Simulation summary

Crystal; Symmetry; Case; Theory; Result
titanium tantalum niobium carbide (TiTa2NbC4); Cm, #8; (010) plane strained biaxially by +3%; PBE; "DOS near EF (about ±0.2 eV) 0.330 states/eV per atom; strain energy 37.81 meV atom⁻¹; average in-plane stress (σxx + σyy)/2 (tensile > 0) 17.40 GPa"
strontium silver arsenide (SrAg2As2); I4/mmm, #139; with the lattice vectors of SrNi2As2; PBE; DOS near EF (about ±0.2 eV) 0.370 states/eV per atom